Simulation summary

v2-sregTM predicts that tetragonal Ca4GeS5 (space group I4) (remark: doubtful) has an electron effective mass m* of 0.44 m0.

DFT (PBEsol) predicts that tetragonal NaBaAgSnS4 (space group I-4) has a static dielectric constant κ of 12.3.

MACE-MPA-0 (machine-learned potential) predicts that monoclinic ZrHf2O6 (space group Cm) has a lowest q = 0 optical phonon frequency ν_opt (minus sign if imaginary) of -94.93 1/cm.

DFT (PBEsol) predicts that orthorhombic TiTaRu2 (space group Cmcm) (remark: without LO-TO splitting) has a highest phonon wavenumber at q = 0 (without LO–TO splitting) of 251 1/cm.

r2SCAN meta-GGA gives orthorhombic W3MoRu2 (space group Cmmm) (remark: without LO-TO splitting) a highest phonon wavenumber at q = 0 (without LO–TO splitting) of 250 1/cm.

HSE03 gives MgNi2In (space group P63/mmc) a theoretical bandgap energy of 0.00 eV.

AM05 predicts that Cs2Rb3AgO2Te (space group Pmm2) (remark: doubtful: it includes the strain energy of another functional's geometry) has a formation energy per atom of -0.93 eV per atom.

DFT (PBEsol) gives monoclinic HfSiP2 (space group Pm) (remark: without LO-TO splitting) a highest phonon wavenumber at q = 0 (without LO–TO splitting) of 506 1/cm.